Simulation summary

## a-InGaZnO4 (cooling rate 270 K/ps), H atom (of a hydroxyl; nearest O at 0.984 and 1.71 Å; its O has Zn at 1.97 Å (which has 5 O), In at 2.13 Å (6 O)) at interstitial H (charge +1; as a hydroxyl; nearest metals Zn at 2.3 Å, In at 2.6 Å, Ga at 2.6 Å, Zn at 2.7 Å and In at 3.0 Å)
HSE06 on r2SCAN geometries results
remark: such values missed their lab check, which had only other elements; a learned potential made the glass
quadrupole coupling C_Q of ²H: 0.231 MHz
field-gradient asymmetry η: 0.05

## methylated a-SiO2 (SiOCH model) with 2.8 Si-CH3 and 1.4 OH per nm², reaction O-[C3H9Si]* + Ru(acac)2(CO)2 → O-Ru(acac)(CO)2* + [C3H9Si]acac (Ru(acac)2(CO)2 = bis(acetylacetonato)dicarbonylruthenium) at a full inhibitor layer of (dimethylamino)trimethylsilane (bound by SiMe3(NMe2) + H* → SiC3H9* + C2H7N; 0.7 per nm²), 1.45 nm² supercell, gas pressure 10 Pa
transition-state theory on HSE06-D3(BJ)//r2SCAN+rVV10 results
remark: not checked against measurements; one patch of a glass that a learned potential made; the slab may have a lower form; with estimated vibrations
log10 of the rate constant of the reaction from the adsorbed state in s⁻¹ (250 °C): -23.2

## cluster of 4 Bi atoms on the bare AlN(10-10) surface, prior to any reaction with the substrate
rev-vdW-DF2 results
remark: the same calculation in r2SCAN+rVV10 missed its lab check
energy of the heaped or upright form less the flat-lying form: 0.92 eV

## the first intermediate in the aqueous cleavage of the In-O bond of In(OH)2(H2O)-OGa(OH)2(H2O) (a cluster model of an oxide of In, Ga, Zn or Sn, such as IGZO or ITO) by H2O2 (keeping its O-O bond), 3 further explicit waters, etchant at 1 mol/L, a path on which the metal first binds the new group; at this point: with the bond whole and a new group other than water on the metal
B3LYP-D4/C-PCM results
In-O distance (bond to the leaving group): 2.200 Å

## wurtzite GaN with Sc on 41.7% of the cation sites, stress-free, one quasi-random Ga28Sc20N48 cell, single domain
DFT (PBEsol) results
remark: not checked against measurements
piezoelectric constant e33: 1.96 C/m²
piezoelectric constant e31: -0.56 C/m²
piezoelectric constant e15: -0.24 C/m²
piezoelectric constant e31,f of a clamped film: -1.84 C/m²

## gaseous W(CO)5(SMe2)
PBE0-D3(BJ) results
dipole moment: 5.74 D
HOMO energy: -6.29 eV
theoretical HOMO-LUMO gap: 4.46 eV
zero-point energy: 314.4 kJ/mol
standard entropy at 298 K: 562 J/(mol K)
harmonic wavenumber of the strongest infrared band: 2049 cm-1

## wurtzite-type AlN with scandium substituted on 25% of the cation sites, (0001) layer biaxially strained by -3%, one Al36Sc12N48 quasirandom cell, no configurational averaging
r2SCAN+rVV10 results
remark: not checked against measurements
static permittivity perpendicular to c (at fixed strain): 8.77
static permittivity along c (at fixed strain): 10.58

## Σ25 (430)[001] symmetric tilt grain boundary in rock-salt TiN
r2SCAN meta-GGA results
shortest N-N distance: 2.65 Å
shortest N-Ti distance: 1.94 Å
shortest Ti-Ti distance: 2.74 Å

## Sb-for-Si substitution at the (101) twin interface in TiSi2 with the C54 structure, solute coverage of one atom per 0.80 nm², a < b < c setting
DFT (PBEsol) results
remark: not checked against measurements
segregation energy from a substitutional site in bulk TiSi2 (negative if bound) (most stable site): 0.28 eV

## GaAs (F-43m) with Si replacing 1.56% of the As atoms (3.4×10²⁰ cm⁻³), periodic neutral impurities, r2SCAN lattice of the undoped host
r2SCAN meta-GGA results
remark: the same calculation in HSE06 missed its lab check
change from spin-orbit coupling in the optical effective mass (undoped host with as many holes in rigid bands): 23 %

## H2O2 on 1 ML H-capped Si(111) (one H atop each top Si), coverage 0.87 × 10¹⁴ cm⁻², molecular state
r2SCAN+rVV10 results
remark: at best metastable, as a reacted form is lower in r2SCAN+rVV10
deformation energy of the surface: 0.02 eV
deformation energy of the adsorbate: 0.00 eV
interaction energy of the deformed adsorbate and surface: -0.22 eV
nonlocal dispersion term of the adsorption energy: -0.11 eV
zero-point energy change on adsorption: 0.03 eV
highest harmonic wavenumber of the adsorbate: 3729 cm-1

## bare Mo(110), C atom (bonded to H, C and S, and to 2 Mo of the surface) of intact adsorbed thiophene, coverage 0.89 per nm²
PBEsol ΔSCF on r2SCAN+rVV10 geometries results
remark: its lab check passed, but had no case like this; at best metastable, as a reacted form is lower
core-level C 1s binding energy (from the Fermi level, calibrated to one measured line): 285.00 eV

## the reaction Ru(chd)(CO)* → Ru(CO)* + chd* on Ru(0001), chd: 1,3-cyclohexadiene
rev-vdW-DF2 results
remark: this method missed its lab check; close to its periodic image, so may depend on the cell's size; DFT didn't follow the whole path
activation barrier from the adsorbed reactant: 0.77 eV

## dissociative ionization of gaseous BCl2(NCO) to BCl2⁺ + NCO + 2e⁻ by electron impact
CCSD(T)//ωB97X-D3(BJ) results
remark: not checked against measurements
thermochemical threshold energy at 0 K: 13.02 eV

## InP, phosphorus self-interstitial, minimum-energy configuration at every charge state
HSE06 hybrid DFT results
remark: a charge isn't stable at this strain
change in formation energy at -2% biaxial strain in the (001) plane in the most favourable orientation (charge 0): 128 meV

## amorphous InGaO_x (In/Ga = 3/1), O atom (bonded to 2 In and 1 Ga; 3.47 Å from the defect) at an O vacancy holding one H (charge +1; as H on metal; the missing O was bonded to 1 In and 2 Ga; nearest metals Ga at 1.8 Å, Ga at 2.2 Å, In at 2.3 Å, In at 3.2 Å and Ga at 3.2 Å)
r2SCAN meta-GGA results
remark: not checked against measurements; a learned potential made the glass; without the cell's charged background, about 0.2 eV higher per unit of positive charge; with the core hole its sign may differ
initial-state O 1s binding-energy shift (relative to its element's mean in the defect-free film): -0.07 eV
initial-state O 1s binding-energy shift (relative to the same atom without the defect): 0.02 eV

## monoclinic HfO2 (P21/c), interstitial Cu, charge 0, spin 1/2, about C1 symmetry, nucleus: Hf with 7 O at 2.05 to 2.24 Å, 4.83 Å from the atom with the most spin
HSE06 hybrid DFT results
remark: this charge is never the stable one
net spin on the atom (in its Voronoi cell): 0.012 electrons
net s spin on the atom (in its PAW sphere): 0.001 electrons
net d spin on the atom (in its PAW sphere): 0.010 electrons

## Ge, substitutional phosphorus paired with substitutional nitrogen, at the measured lattice, charge 0, C3v symmetry, local vibrational mode: the highest of 3, 2-fold degenerate
DFT (PBEsol) results
harmonic wavenumber (64-site cell, one k-point): 579 cm-1

## polar orthorhombic (Pca21) ZrO2 with Si on 3.12% of the cation sites, stress-free, one quasi-random Zr31SiO64 cell, uniform polarization reversal with oxygen crossing the cation planes, through Pbcm
r2SCAN+rVV10 results
volume per cation site (at the transition state): 33.05 Å³
theoretical band gap (at the transition state): 4.3 eV

## one adsorbed Cu atom at a B-type step (triangular microfacet) of Cu(111) with an alternating Cu–Ge step edge
transition-state theory on RPBE with r2SCAN+rVV10's prefactor results
remark: the same calculation in r2SCAN+rVV10 missed its lab check on barriers; the added element's arrangement is assumed; the prefactor is assumed, and may be tenfold off; only a scale, as the barrier is under 3 kT
rate per path of descending the step by exchange (100 °C): 1.4e+11 s⁻¹
rate per path of descending the step by exchange (250 °C): 3.1e+11 s⁻¹
rate per path of descending the step by exchange (400 °C): 4.8e+11 s⁻¹

## NiSi(111) slab with one N atom substituted at the Ni site 0.5 Å below its Ni/Si-terminated surface, nitrogen atom shifts off its nominal site on relaxing, crystal axes b < a < c
r2SCAN+rVV10 on rescaled rev-vdW-DF2 geometries results
remark: the same calculation in rev-vdW-DF2 missed its lab check on pure metals
substitution energy (N taken from gaseous NH3 minus 3/2 H2, Ni returned to ferromagnetic solid Ni): 0.72 eV
segregation energy (from the like site 4.0 Å deep, negative if this site is favored): -1.73 eV

## gaseous MnO3⁻, singlet, anion of: manganese trioxide
ωB97M-V//ωB97X-D3(BJ) results
electronic energy of the triplet relative to the singlet: 0.37 eV

## Si(NH2)2F-NHSiH3 + H3PO4 reaction in water (Si–N bond breaking, silicon nitride cluster model), associative attack at 1 molar etchant, with 4 more water molecules included explicitly
PBE0-D3(BJ)/SMD//B3LYP-D4 results
remark: this method missed its lab check
Gibbs energy of the third intermediate relative to the separated reactants (adduct, 25 °C): -57.8 kJ/mol
Gibbs energy of the fourth intermediate relative to the separated reactants (adduct, 25 °C): -62.1 kJ/mol
Gibbs energy of the fifth transition state relative to the separated reactants (2 H transfers, 25 °C): -56.3 kJ/mol
Gibbs energy of the fifth intermediate relative to the separated reactants (adduct, 25 °C): -89.7 kJ/mol
Gibbs energy of the sixth transition state relative to the separated reactants (Si-N breaks, 25 °C): -51.6 kJ/mol
Gibbs energy of the product complex relative to the separated reactants (25 °C): -97.3 kJ/mol

## reaction Pt(CH3)2(Cp)* → Pt(CH3)(Cp)* + CH3* on Si-terminated PtSi(011) (axes b < a < c)
harmonic transition-state theory on r2SCAN+rVV10//rev-vdW-DF2 results
remark: the same calculation in rev-vdW-DF2 missed its lab check on barriers; the barrier may be far too high, as the path may not begin at the reactant's lowest pose
log10 of the forward rate constant in s⁻¹ (200 °C): 5.5
log10 of the forward rate constant in s⁻¹ (300 °C): 6.9
log10 of the forward rate constant in s⁻¹ (400 °C): 7.9

## reaction of aqueous H3PO4 with SiH(SiH3)2-H (a cluster model of silicon) that breaks the Si-H bond, direct mechanism with no adduct intermediate, 3 additional explicit waters, etchant concentration 1 mol/L
ωB97M-V/SMD//B3LYP-D4 results
remark: this method missed its lab check
electronic energy of the reactant complex relative to the separated reactants: -27.8 kJ/mol
electronic energy of the transition state relative to the separated reactants (Si-O forms, Si-H breaks and 2 H transfers): 65.3 kJ/mol
electronic energy of the product complex relative to the separated reactants: -57.1 kJ/mol

## amorphous phase of In-Ga-Zn-O with 3:1:2 cation stoichiometry, O atom (bonded to 2 In and 1 Zn; 2.93 Å from the defect) at interstitial H (charge -1; as H on metal; nearest metals Zn at 1.7 Å, In at 1.9 Å, In at 2.8 Å, Zn at 3.0 Å and Zn at 3.2 Å)
r2SCAN meta-GGA results
remark: such values missed their lab check; a learned potential made the glass; usually not the lowest form at this charge; includes a lasting rearrangement of the glass
quadrupole coupling C_Q of ¹⁷O: 4.15 MHz
field-gradient asymmetry η: 0.35

## Lu3Cu3Ga8 (Immm), r2SCAN structure, axes a < b < c
LAK results
mean Fermi velocity: 5.33 ×10⁵ m/s

## gaseous CuCl(PH3), name: chloro(phosphine)copper
PBE0-D3(BJ)//ωB97X-D3(BJ) results
remark: not checked against measurements
vertical ionization energy: 9.21 eV
adiabatic electron affinity: 0.25 eV
anion vertical detachment energy: 0.75 eV

## bare (10-10) face of GaN, Hf atom (in Cl3Hf; bonded to 3 Cl, and to 2 N and Ga of the surface) of the adsorbed product of the step HfCl4 → HfCl3* + Cl*, 1.01 nm⁻² coverage
PBEsol ΔSCF on r2SCAN+rVV10 geometries results
remark: its lab check passed, but had no case like this; its calibration, in a metal, may not carry over; the product may have lower forms; less sure, as electrons probably drifted into a level that the hole pulls down; less sure for a transition metal in a compound
core-level Hf 4f7/2 binding energy (from the vacuum level of the adsorbate-free surface, calibrated to one measured line): 21.73 eV

## rhombohedral Sb2Te3 (R-3m), Fe on Sb's site, with the pure elements as reservoirs
rev-vdW-DF2 with HSE06 band edges results
remark: an unsure finite-size correction; not checked against measurements
formation energy with Fermi level in mid gap: 0.83 eV
most stable charge with Fermi level in mid gap: -1 e

## freestanding (001)-oriented ZrO2 thin film 6 cation layers thick, cut from the ferroelectric orthorhombic Pca2_1 phase, bulk P ∥ c, 2 HCl/face taken up in a 27 Å² cell, P+ and P− faces as cut
PBEsol on r2SCAN+rVV10 geometries results
remark: not checked against measurements; the film left that phase as it relaxed, and what it became depends on the search; rough, as the bare film leaves this phase
energy change from the bare film (per HCl taken up, negative if favorable): -1.491 eV

## polar orthorhombic (Pca21) HfO2 with In on 3.12% of the cation sites and Ta on 3.12% of the cation sites, zero stress, single Hf30InTaO64 SQS, homogeneous polarization switching via Pbcm, O ions crossing the cation planes
r2SCAN meta-GGA results
remark: the same calculation in r2SCAN+rVV10 missed its lab check; real films switch at far lower fields
intrinsic coercive field from the path's steepest slope (forward): 18.8 MV/cm
intrinsic coercive field from the path's steepest slope (backward): 19.1 MV/cm